Within HSE06 hybrid DFT, a Ge dangling bond (backed by three O) near the interface of nitrided GeO2 on Ge(001) (5.1 Å into the amorphous GeO2 from interface 1, total charge 0, reaction: Ge• + H2O → Ge-OH + H) (remark: one path at one site in one model; the released atom ends up bonded, not free; an end point may not be fully relaxed; the path dips below its end; not checked against measurements) is found to have an energy of the final state with respect to the neutral dangling bond plus free H2O of 0.01 eV.